First-principles data

With HSE06 ΔSCF on r²SCAN geometries, we obtain for a Ga atom (neighbours O at 1.86, 1.90 and 1.99 Å; H at 1.57 Å; nearest metal Ga at 3.06 Å; 1.57 Å from the defect) at an O vacancy holding two H (charge 0; as two H on metals; the missing O was bonded to 3 Ga; nearest metals Ga at 1.6 Å, Ga at 2.2 Å, Ga at 3.1 Å, Zn at 3.2 Å and Ga at 3.3 Å) in amorphous gallium-zinc oxide (2:1 Ga:Zn) (remark: not checked against measurements; a learned potential made the glass) a Ga 2p XPS binding energy shift vs. the mean over Ga atoms in the defect-free film of 0.06 eV.
Calculations on the Zr–vacancy pair moving on the Ga sublattice in hexagonal gallium nitride (path: the lowest for long-range travel, charge -2) with r2SCAN meta-GGA (remark: not checked against measurements) yield an activation energy for migration of 2.66 eV.
With DLPNO-CCSD(T)/CBS//B3LYP-D4 plus ωB97M-V/SMD solvation, we obtain for the formation of H2O and GeF(OH)(SiH3)2 from H2O2 and GeHF(SiH3)2 in aqueous solution (undissociated molecules at 1 mol/L in pure water, no explicit solvent) (remark: checked against only a few measurements) a Gibbs free energy change for the reaction at 25 °C of -382.2 kJ/mol.
With r²SCAN+rVV10 with PBEsol's Born charges and ε∞, we obtain for a superlattice built from repeated rutile TiO2/SiO2 (001) bilayers (2 and 1 cation planes in turn, stress-free, space group P21/c, the ideal rutile cell's axes a ≤ b, single domain at 0 K and fixed strain) (remark: this method missed its lab check; undoped rutile TiO2 comes out much too soft) a mean out-of-plane relative permittivity over a field sweep of ±1 MV cm⁻¹ of 52.9, an out-of-plane ΔP at E = 1 MV/cm of 4.59 μC/cm2 and a dielectric energy density under a field of 1 MV/cm applied normal to the layers of 2.30 J/cm³.
With r²SCAN+rVV10, we obtain for tetragonal (P42/nmc) Hf0.5Zr0.5O2 with Ca on 6.25% of the cation sites and compensating vacancies on 3.12% of the O sites (clamped to the polar phase's (111) plane at -2% biaxial strain, in its own lowest orientation, one quasi-random Hf15Zr15Ca2O62 cell) (remark: the tetragonal cell is distorted, and is tetragonal only on average) a CN_eff(O) of 3.5 and an average length of bonds to O of 2.140 Å.
With HSE06 hybrid DFT, we obtain for the S–vacancy pair moving on the N sublattice in wurtzite aluminum nitride (path: the lowest for long-range travel within one plane, charge +2) (remark: the pair may not be bound; not checked against measurements) an activation energy for migration of 4.76 eV.
Calculations on NH2N* → NHN* + H* on W(110) with r²SCAN+rVV10//rev-vdW-DF2 (remark: the same calculation in rev-vdW-DF2 missed its lab check) yield a forward activation barrier from the adsorbed reactant of 1.19 eV.
Calculations on a Ti atom (bonded to 4 F, and to Rh of the surface) of intact adsorbed TiF4 on clean (111) surface of rhodium (coverage 1.01 per nm²) with r²SCAN ΔSCF on r²SCAN+rVV10 geometries (remark: its lab check passed, but had no case like this; its calibration, in a metal, may not carry over; less sure for a transition metal in a compound) yield an EB(Ti 2p3/2) (EF = 0, calibrated to one experimental line) of 456.02 eV.
With r²SCAN with half a core hole, we obtain for an O atom (neighbours Ga at 1.87 Å (which has 4 O), In at 2.07 Å (5 O), In at 2.13 Å (4 O); 3.26 Å from the defect) at an O vacancy (charge 0; the missing O was bonded to 2 In and 1 Ga; nearest metals In at 1.9 Å, In at 1.9 Å, Ga at 3.0 Å, In at 3.1 Å and Ga at 3.5 Å) in InGaZnO4 with an amorphous structure (1 eV broadening, energy scale calibrated to ZnO's measured peak) (remark: such values missed their lab check; a learned potential made the glass) an O K-edge absorption threshold (taken at a cross-section of 0.25 Mb) of 531.02 eV, a spectral centroid Ec of the oxygen K-edge absorption in the range 528 to 548 eV of 538.89 eV, an O K-edge NEXAFS peak position (1st of 3) of 535.9 eV, an energy position of oxygen K-edge XANES peak 2 of 3 of 539.6 eV and an E_peak (O K-edge absorption, peak 3 of 3) of 543.0 eV.
Calculations on the aqueous reaction Si(NH2)3-NHSiH3 + HF + H3O⁺ (Si–N cleavage, silicon nitride cluster model) (3 further explicit waters, etchant at 1 mol/L, its parts already together, associative path) with ωB97M-V/SMD//B3LYP-D4 (remark: this method missed its lab check; the change with temperature is unreliable; probably overstates the barrier, as another protonated group would leave first; another path, with a much lower barrier, may be taken instead; ωB97M-V's Si-N barriers are far below those from measured etch rates) yield a Gibbs free energy barrier at 80 °C (largest rise from the reactants or any preceding minimum) of 56.4 kJ/mol and a log10 of the per-bond transition state theory rate in s⁻¹ at 80 °C with 1 M preformed etchant complex of 4.5.
Calculations on Ta-doped InGaZnO4 (R3m, 6.25% of In sites, 7.7×10²⁰ cm⁻³) (crystal with Ga and Zn in separate layers, periodic array of neutral dopants, at the undoped r2SCAN lattice, no spin-orbit coupling) with r2SCAN meta-GGA (remark: the same calculation in HSE06 missed its lab check) yield a conductivity effective mass along c (pristine host, rigid-band model, same electron density) of 0.606 mₑ and a conductivity effective mass perpendicular to c (pristine host, rigid-band model, same electron density) of 0.458 mₑ.
With ωB97M-V/SMD//B3LYP-D4, we obtain for Al–Sb bond oxidation in Al(OH)2(H2O)-SbH2 (AlSb cluster model) by aqueous H2O2 (3 further explicit waters, etchant at 1 mol/L, multistep oxidation) (remark: this method missed its lab check; includes the metal's uptake of water; the metal may hold too few waters) an electronic energy change from the isolated reactants to the product complex of -496.8 kJ/mol.
With ωB97X-D3(BJ), we obtain for gaseous SiCl3(CH2CH2CH2) a permanent electric dipole moment (μ) of 1.95 D.
Calculations on the reaction Si-CH3 + HF → Si-F + CH4 of one molecule with one Si-CH3 bond in carbon-doped oxide (SiCOH) with one CH3 for every three Si (amorphous Si30C10O55H30 model) (at one 1.83 Å bond picked for a low transition state, with the attacked Si bonded to 3 O and 1 C, and the leaving C to 3 H and 1 Si at angles of 109°, 111° and 113° to the bond) with transition-state theory on r²SCAN+rVV10 (remark: not checked against measurements; the glass is a bond-switching model; may be several orders of magnitude too high; no tunnelling or back reaction) yield a common logarithm of the rate constant in s⁻¹ at T = 25 °C, given a molecule neighboring the bond of -13.0 and a log₁₀ k_eff (effective rate per bond in s⁻¹, equilibrium with 1 bar gas, 25 °C) of -15.5.
With ωB97X-D3(BJ), we obtain for the gas-phase ligand-exchange reaction TiBr4 + Al(CH3)3 → Ti(CH3)Br3 + Al(CH3)2Br a molar reaction entropy ΔrS at T = 298 K and p = 1 bar of 20.9 J/(mol K) and a ΔZPVE from reactants to products of 0.4 kJ/mol.
With ωB97M-V//ωB97X-D3(BJ), we obtain for the gas-phase dissociation Si(nPr)(OMe)3 → Si(OMe)3 + nPr (remark: not checked against measurements) a bond strength (BDE, 0 K) of 4.07 eV.
Calculations on a C atom (in C2H6Al; bonded to 3 H and Al) of reacted AlMe3 (split into C2H6Al (on Ge and Si) and CH3 (on Si)) on bare Si0.5Ge0.5(100) in the p(2×2) buckled-dimer reconstruction (coverage 0.82 per nm²) with PBEsol ΔSCF on r²SCAN+rVV10 geometries (remark: not checked against measurements; one random arrangement of the alloy; other products may be lower) yield a shift in C 1s binding energy from that of C bonded to 3 H and Al in gaseous trimethylaluminum (TMA) of -0.80 eV.
Calculations on the reaction Si-CH3 + H2 → Si-H + CH4 of one molecule with one Si-CH3 bond in organosilicate glass (SiCOH) in porous form (methyl:Si = 2:3, cell formula Si27C18O45H54) (at the bond with the lowest transition state found) with rev-vdW-DF2 on r²SCAN+rVV10 geometries (remark: barely checked against measurements; the glass is a bond-switching model; probably about 0.2 eV too low, to judge by coupled cluster on molecules) yield a barrier height from the molecule's lowest-energy configuration adjacent to the bond of 2.95 eV.
Calculations on the reaction O-H* + Ru(EtCp)(dmpd) → O-Ru(EtCp)* + Hdmpd (Ru(EtCp)(dmpd) = (2,4-dimethylpentadienyl)(ethylcyclopentadienyl)ruthenium) on a-SiO2 (4.1 OH/nm²) (1.45 nm² cell) with ωB97M-V//r²SCAN+rVV10 (remark: not checked against measurements; one patch of a glass that a learned potential made; the slab has a lower form) yield a ΔE_rxn (separated reactants → adsorbed products) of -1.01 eV, a reaction energy including product desorption, relative to the separated reactants of 0.68 eV, a reaction energy from the separated reactants to the separated products, with the surface annealed of 0.59 eV and a desorption energy of the gaseous by-product of 1.69 eV.
Calculations on a slab model of the orthorhombic Pca21 ZrO2 (011) surface (free-standing, 6 cation layers) (polar axis c, 1×2 cell, with 1 × (O²⁻ added on the positive face and O²⁻ taken off on the negative face) per 76 Å² cell) with PBEsol on r²SCAN+rVV10 geometries (remark: not checked against measurements; rough, as the bare film leaves this phase) yield a surface charge-pair formation energy E_f with respect to the clean film (per pair, negative when favoured) of 2.879 eV.
Calculations on the gas-phase ion-pair formation e⁻ + Mg(OH)(OtBu) → Mg(OH)⁻ + OtBu⁺ (rearranged) + e⁻ with ωB97M-V//ωB97X-D3(BJ) (remark: not checked against measurements) yield a thermodynamic energy threshold E_thr at 0 K of 8.80 eV.
Calculations on dissociative electron attachment to gas-phase SiBr2I2 yielding SiBr2I⁻ + I with ωB97M-V//ωB97X-D3(BJ) (remark: not checked against measurements) yield a thermodynamic energy threshold E_thr at 0 K of -0.38 eV.
With PBEsol on r²SCAN geometries, we obtain for interstitial Ge in organosilicate glass (SiCOH) with a CH3/Si ratio of 2/3 (Fermi level at mid-gap) (remark: not checked against measurements; the glass is a bond-switching model; no lower charge was tried) a preferred charge state of 0.00 e.
Calculations on MgCu2 (Fd-3m) (r2SCAN structure) with PBEsol + Boltzmann transport with a constant mean free path (remark: the same calculation in r2SCAN missed its lab check) yield an apparent charge-carrier density from the modulus of the mean Hall constant at 295 K of 3.09 ×10²² cm⁻³ and a Hall mobility at 295 K divided by the mean free path in nm of 2.48 cm2/V·s.
Calculations on a Zn atom (with a share of the trapped electrons; neighbours O at 1.93, 2.05 and 2.06 Å; nearest metal Zn at 2.50 Å; 3.02 Å from the defect) at interstitial H (charge -1; as a hydroxyl; nearest metals Ga at 2.3 Å, Zn at 2.4 Å, Zn at 2.5 Å, Zn at 2.6 Å and Zn at 2.6 Å) in amorphous InGaZnO_x (In/Ga/Zn molar ratio 1/3/6) with r2SCAN meta-GGA (remark: not checked against measurements; a learned potential made the glass; metals trap two of the electrons, and in HSE06 such forms are almost never as stable as charge +1; includes a lasting rearrangement of the glass; without the cell's charged background, about 0.2 eV higher per unit of positive charge; with the core hole its sign may differ) yield an initial-state Zn 1s core-level binding energy shift relative to the Zn average in the defect-free film of 0.68 eV and an initial-state chemical shift of the Zn 1s XPS binding energy from the same atom's defect-free value of 0.55 eV.
Calculations on the aqueous cleavage of the Si-O bond of Si(OSiH3)2F-OSiH3 (a cluster model of SiO2) by HF with H3O⁺ (3 further explicit waters, etchant at 1 mol/L, its parts already together, associative path) with r²SCAN-D4/SMD//B3LYP-D4 (remark: this method missed its lab check) yield a Gibbs free energy of association of the separated reactants into the reactant complex at 25 °C of 33.5 kJ/mol, a Gibbs energy of activation for TS1 measured from the separated reactants (Si-F formation and H transfer, 25 °C) of 65.7 kJ/mol, a Gibbs free energy of the first intermediate (adduct) relative to the separated reactants at 25 °C of 53.9 kJ/mol, a TS2 free energy referenced to the free reactants (H-transfer step, T = 25 °C) of 52.0 kJ/mol, a G_rel of intermediate 2 (adduct, 25 °C, reference: reactants at infinite separation) of 54.3 kJ/mol and a G_rel of the product complex (25 °C, reference: infinitely separated reactants) of 31.3 kJ/mol.
Calculations on the reaction Hf* + 4 F* + 2 Al(CH3)3(g) → HfF2(CH3)2(g) + 2 AlF(CH3)2(g) at the added Hf atom (originally bonded to 6 F) on HfF4(100) with one added HfF4 unit (1.52 nm² cell) with ωB97M-V//r²SCAN+rVV10 (remark: r2SCAN+rVV10 missed its lab check on which materials etch) yield an overall energy of reaction per atom etched of 2.49 eV.
With transition-state theory on r²SCAN+rVV10 (no better than guessing on published processes), we obtain for the initial uptake of bis(ethylcyclopentadienyl)ruthenium after the inhibitor trimethoxy(propyl)silane (100 Pa; a layer with a one-molecule gap in each cell wherever it stays) on clean Ru(0001) surface versus an a-Ta2O5 surface with 4.7 OH groups per nm² (precursor at 10 Pa) (remark: this method missed its lab check on sticking probabilities; first steps on ideal surfaces, not a film's selectivity; one patch of a glass that a learned potential made; the limits are for a further step that takes 1 s or no time; the slab has a lower form; this approach missed its lab check on selectivity; uptake on Ta2O5 is rough) a lower limit of log10 of the uptake-rate ratio Ru(0001)/Ta2O5 at 150 °C of 5.0 and an upper bound of log_10(r_Ru(0001)/r_Ta2O5), r = uptake rate, at 150 °C of 14.4.
Calculations on gaseous SiCl4 (10 Pa in 100 Pa of N2) with unimolecular rate theory on PBE0-D3(BJ) (remark: the same calculation in ωB97M-V missed its lab check on main-group rates) yield a lg(k_upper / s⁻¹) at 100 °C, one-step unimolecular decomposition, sum over channels of -44.5, a lg(k_upper / s⁻¹) at 200 °C, one-step unimolecular decomposition, sum over channels of -31.8, a lg(k_upper / s⁻¹) at 300 °C, one-step unimolecular decomposition, sum over channels of -23.6 and a lg(k_upper / s⁻¹) at 400 °C, one-step unimolecular decomposition, sum over channels of -18.0.
Calculations on the Mo-terminated A15 Mo3Al(001) / 8.2 O atoms per nm² / AlMo2-terminated A15 Mo3Al(001) junction (listed from the bottom up, close-packed rows parallel) with r2SCAN meta-GGA (remark: this method missed its lab check; an idealized interface; it has moments that may be an artifact; a lower structure may exist) yield an interface-stack work of separation, weakest plane of 2.90 J/m².
With DD-PBE0 on HSE06 geometries, we obtain for V_O–V_O in cubic yttrium oxide (charge +1, spin 1/2, about C2 symmetry, nucleus: O with 4 Y at 2.24 to 2.32 Å, 4.5 Å from the atom with the most spin, mean of 2 alike) a ¹⁷O Fermi contact term of -6.84 MHz, an axial component of the ¹⁷O hyperfine tensor, (A∥ − A_iso)/2 of -1.69 MHz, a nuclear quadrupole coupling constant of ¹⁷O of -0.60 MHz and a N↑ − N↓ in the atom's Voronoi cell of 0.026 electrons.
Calculations on an isolated pair of neutral Mo and La atoms (lowest electronic state found, positive if the La end is positive) with scalar-relativistic r²SCAN yield a dipole moment at a separation of 0.35 Å of -4.30 D, a dipole moment at a separation of 0.4 Å of -3.83 D, a dipole moment at a separation of 0.45 Å of -3.43 D, a dipole moment at a separation of 0.5 Å of -2.22 D, a dipole moment at a separation of 0.6 Å of -1.36 D and a dipole moment at a separation of 0.7 Å of -0.92 D.